Q: What does transition-state theory on rev-vdW-DF2//r2SCAN+rVV10 (no better than guessing on published processes) give for the initial uptake of HfCl4 after the inhibitor CF3COOH (100 Pa; a layer with a one-molecule gap in each cell wherever it stays) on adsorbate-free W(110) against non-crystalline Si$_3$N$_4$ with 4.3 NH$_2$ and 4.3 NH per square nanometre (P$_{prec}$ = 10 Pa) (remark: this method missed its lab check on sticking probabilities; first steps on ideal surfaces, not a film's selectivity; one patch of a glass that a learned potential made; the limits are for a further step that takes 1 s or no time; the slab has a lower form; this approach missed its lab check on selectivity; uptake on Si3N4 may be too high; uptake on W(110) is rough)?
A: The lower limit of log10 of the uptake rate on W(110) over that on Si3N4 (250 °C) is 4.4, the lower limit of log10 of the uptake rate on W(110) over that on Si3N4 (350 °C) is 1.7, the upper limit of log10 of the uptake rate on W(110) over that on Si3N4 (250 °C) is 6.1 and the upper limit of log10 of the uptake rate on W(110) over that on Si3N4 (350 °C) is 5.9.